We ran LDA on Pca2₁ ZrO₂ with 6.25% Ce on the cation sites ((001) layer under equibiaxial strain of -2%, one Zr₃₀Ce₂O₆₄ special quasi-random cell, domain-wall-free polarization reversal through the tetragonal phase) (remark: the same calculation in r2SCAN+rVV10 missed its lab check; real films switch at far lower fields) and found that its intrinsic Ec from the steepest slope of the path (forward) is 10.0 MV/cm and its intrinsic switching field from the maximum slope of the energy path, backward is 9.9 MV/cm.

We ran r2SCAN+rVV10 on wurtzite-type GaN with lanthanum substituted on 8.33% of the cation sites (no applied stress, one quasirandom Ga₄₄La₄N₄₈ supercell, single-domain homogeneous reversal by way of the h-BN-type structure) (remark: this method missed its lab check; real films switch at far lower fields) and found that its intrinsic Ec from the steepest slope of the path (forward) is 36.0 MV/cm and its intrinsic switching field from the maximum slope of the energy path, backward is 35.7 MV/cm.